Simulation summary

Q: What does DFT-r2SCAN give for cubic Sr₂Si?
A: The bulk over shear modulus is 1.56, the longitudinal sound speed is 4.34 km/s, the transverse sound speed is 2.55 km/s, the mean sound speed is 2.83 km/s, the Debye temperature is 253 K and the minimum lattice thermal conductivity is 0.47 W/(m K).